First-principles data

Q: What does ωB97M-V//ωB97X-D3(BJ) give for the gas-phase ion-pair formation e⁻ + H2 → H⁺ + H⁻ + e⁻ (parent molecule: hydrogen) (remark: not checked against measurements)?
A: The thermochemical threshold energy at 0 K is 17.10 eV.

Task: estimate the rev-vdW-DF2 result for MoO(OH) surface species on a Mo5Si3(110) slab with silicon termination.
Answer: shortest bond from adsorbate Mo to surface Si 2.39 Å, shortest bond from adsorbate Mo to surface Mo 2.94 Å, shortest bond from adsorbate O to surface Mo 1.97 Å, longest Mo-O bond length within the adsorbate 2.24 Å and O-H bond length within the adsorbate 0.97 Å